Calculated properties

[r²SCAN+rVV10] a single Ta adatom at an A step (with a square microfacet) of Os(0001) (remark: this method missed its lab check on metal adatoms): E_ad at the lower side of the step edge (isolated-atom reference, negative = stable) = -9.577 eV
[RPBE] Ni/Zn(0001) (single adatom, B step, triangular microfacet) (remark: the same calculation in r2SCAN+rVV10 missed its lab check on metal adatoms; the adatom is metastable, as it's lower once it enters or rearranges the surface): E_ad at the lower side of the step edge (isolated-atom reference, negative = stable) = -3.669 eV
[RPBE] single Rh adatom at an A step (with a square microfacet) of Re(0001) (remark: the same calculation in r2SCAN+rVV10 missed its lab check on metal adatoms): E_ad at the lower side of the step edge (isolated-atom reference, negative = stable) = -6.043 eV
[RPBE] isolated Ru adatom at the B-type step of Ru(0001), triangular microfacet, with every third step-edge site occupied by Ni (remark: the same calculation in r2SCAN+rVV10 missed its lab check on metal adatoms; functionals disagree on its spin; the added element's arrangement is assumed): E_ad at the lower side of the step edge (isolated-atom reference, negative = stable) = -5.155 eV
[GGA-PBEsol] a single Ni adatom at a close-packed step of V(110) (remark: the same calculation in r2SCAN+rVV10 missed its lab check on metal adatoms; the adatom is metastable, as it's lower once it enters or rearranges the surface): E_ad at the lower side of the step edge (isolated-atom reference, negative = stable) = -5.925 eV
[GGA-PBEsol] Au/Zr(0001) (single adatom, B step, triangular microfacet) (remark: the same calculation in r2SCAN+rVV10 missed its lab check on metal adatoms): E_ad at the lower side of the step edge (isolated-atom reference, negative = stable) = -4.997 eV
[GGA-PBEsol] Au/Hf(0001) (single adatom, B step, triangular microfacet) (remark: the same calculation in r2SCAN+rVV10 missed its lab check on metal adatoms): E_ad at the lower side of the step edge (isolated-atom reference, negative = stable) = -5.100 eV
[GGA-PBEsol] single Ag adatom at a close-packed step on vicinal Ir(100) (remark: the same calculation in r2SCAN+rVV10 missed its lab check on metal adatoms): E_ad at the lower side of the step edge (isolated-atom reference, negative = stable) = -3.637 eV
[r²SCAN+rVV10] Nb/Pd(111) (single adatom, B step, triangular microfacet) (remark: this method missed its lab check on metal adatoms; the adatom is metastable, as it's lower once it enters or rearranges the surface; the slab's magnetism may be an artefact): E_ad at the lower side of the step edge (isolated-atom reference, negative = stable) = -7.393 eV
[RPBE] Mn/Ag(111) (single adatom, B step, triangular microfacet) (remark: the same calculation in r2SCAN+rVV10 missed its lab check on metal adatoms): E_ad at the lower side of the step edge (isolated-atom reference, negative = stable) = -2.066 eV
[RPBE] a single Ta adatom at a close-packed step of Al(100) (remark: the same calculation in r2SCAN+rVV10 missed its lab check on metal adatoms; the adatom is metastable, as it's lower once it enters or rearranges the surface): E_ad at the lower side of the step edge (isolated-atom reference, negative = stable) = -5.178 eV
[RPBE] single Au adatom at a close-packed step of fcc Co(100) (remark: the same calculation in r2SCAN+rVV10 missed its lab check on metal adatoms): E_ad at the lower side of the step edge (isolated-atom reference, negative = stable) = -3.040 eV
[RPBE] a single Cr adatom at a B step (with a triangular microfacet) of Rh(111) (remark: the same calculation in r2SCAN+rVV10 missed its lab check on metal adatoms): E_ad at the lower side of the step edge (isolated-atom reference, negative = stable) = -3.349 eV
[RPBE] single Sn adatom at an A step (with a square microfacet) of Ti(0001) (remark: the same calculation in r2SCAN+rVV10 missed its lab check on metal adatoms): E_ad at the lower side of the step edge (isolated-atom reference, negative = stable) = -4.269 eV